B₂KO₆Sb (space group Cc) | r2SCAN | K 3p orbital occupancy per atom 6.0 | K 3p-band center vs. VBM (occupied states) -10.95 eV | Sb 5s orbital occupancy per atom 0.7 | Sb 5s-band center vs. VBM (occupied states) -8.71 eV | Sb 5p orbital occupancy per atom 1.1 | Sb 5p-band center vs. VBM (occupied states) -5.33 eV
BaMn₃O₂₄Sr₇Ti₅ (space group Cm) | r2SCAN+U | Ba 5p orbital occupancy per atom 5.9 | Ba 5p-band center vs. VBM (occupied states) -10.07 eV | Mn 3d orbital occupancy per atom 4.8 | Mn 3d-band center vs. VBM (occupied states) -4.25 eV | Ti 3d orbital occupancy per atom 1.9 | Ti 3d-band center vs. VBM (occupied states) -3.40 eV
AgGeO₆Te (space group C2/c) | r2SCAN | Ag 4d orbital occupancy per atom 9.4 | Ag 4d-band center vs. VBM (occupied states) -2.52 eV | Ge 4s orbital occupancy per atom 0.6 | Ge 4s-band center vs. VBM (occupied states) -8.14 eV | Ge 4p orbital occupancy per atom 0.9 | Ge 4p-band center vs. VBM (occupied states) -5.09 eV
Ca2MgTcO6 (space group P21/c) | r2SCAN | Tc 4d orbital occupancy per atom 4.4 | occupied Tc 4d band center relative to the Fermi level -5.68 eV | O 2p orbital occupancy per atom 5.1 | occupied O 2p band center relative to the Fermi level -3.65 eV
CaRhSn (space group P6̄2m) | r2SCAN | Rh 4d orbital occupancy per atom 8.7 | occupied Rh 4d band center relative to the Fermi level -2.00 eV | Sn 5s orbital occupancy per atom 1.5 | occupied Sn 5s band center relative to the Fermi level -7.55 eV | Sn 5p orbital occupancy per atom 3.0 | occupied Sn 5p band center relative to the Fermi level -2.80 eV
KAgPb2 (space group Cmcm) | r2SCAN | K 3p orbital occupancy per atom 6.0 | occupied K 3p band center relative to the Fermi level -15.27 eV | Ag 4d orbital occupancy per atom 9.8 | occupied Ag 4d band center relative to the Fermi level -5.03 eV | Pb 6s orbital occupancy per atom 1.8 | occupied Pb 6s band center relative to the Fermi level -8.52 eV
Sn₄Y₅ (space group P6₃/mcm) | r2SCAN | Y 4d orbital occupancy per atom 2.1 | occupied Y 4d band center relative to the Fermi level -1.78 eV | Sn 5s orbital occupancy per atom 1.4 | occupied Sn 5s band center relative to the Fermi level -7.26 eV | Sn 5p orbital occupancy per atom 3.0 | occupied Sn 5p band center relative to the Fermi level -1.98 eV
AgCd₂InSe₄ (space group I4̄2m) | r2SCAN+rVV10 | In 5p orbital occupancy per atom 1.6 | Se 4p orbital occupancy per atom 4.9 | Se 4p-band center vs. VBM (occupied states) -2.47 eV
InSnY₂ (space group P4/mmm) | r2SCAN | Y 4d orbital occupancy per atom 2.1 | occupied Y 4d band center relative to the Fermi level -2.00 eV | In 5s orbital occupancy per atom 1.2 | occupied In 5s band center relative to the Fermi level -5.65 eV | In 5p orbital occupancy per atom 2.2 | occupied In 5p band center relative to the Fermi level -2.31 eV
AlGaSc₃ (space group Cmcm) | r2SCAN | Sc 3d orbital occupancy per atom 1.9 | occupied Sc 3d band center relative to the Fermi level -1.46 eV | Ga 4s orbital occupancy per atom 1.2 | occupied Ga 4s band center relative to the Fermi level -6.63 eV | Ga 4p orbital occupancy per atom 2.5 | occupied Ga 4p band center relative to the Fermi level -2.51 eV
Ge₂La₅Zn (space group I4/mcm) | r2SCAN | Ge 4s orbital occupancy per atom 1.3 | occupied Ge 4s band center relative to the Fermi level -8.06 eV | Ge 4p orbital occupancy per atom 2.8 | occupied Ge 4p band center relative to the Fermi level -2.02 eV
La10Tc2Br15 (space group P-1) | r2SCAN+rVV10 | Br 4p orbital occupancy per atom 5.3 | Br 4p-band center vs. VBM (occupied states) -4.99 eV
MnS₃Sb (space group Pnma) | r2SCAN+rVV10 | Mn 3d orbital occupancy per atom 5.3 | occupied Mn 3d band center relative to the Fermi level -3.54 eV | Sb 5s orbital occupancy per atom 1.9 | occupied Sb 5s band center relative to the Fermi level -8.91 eV | Sb 5p orbital occupancy per atom 2.4 | S 3p orbital occupancy per atom 4.7
inverse weberite ZnFeF₅·2H₂O | r2SCAN+U | H 1s orbital occupancy per atom 0.3 | H 1s-band center vs. VBM (occupied states) -6.51 eV | F 2p orbital occupancy per atom 5.7 | F 2p-band center vs. VBM (occupied states) -2.81 eV
Ti2ZnSn (space group I4/mmm) | r2SCAN | Sn 5p orbital occupancy per atom 3.5 | occupied Sn 5p band center relative to the Fermi level -3.36 eV
Br₈Ca₃Pb (space group P6₃mc) | r2SCAN+rVV10 | Pb 6s orbital occupancy per atom 2.0 | Pb 6s-band center vs. VBM (occupied states) -6.16 eV | Pb 6p orbital occupancy per atom 1.4 | Br 4p orbital occupancy per atom 5.6 | Br 4p-band center vs. VBM (occupied states) -1.51 eV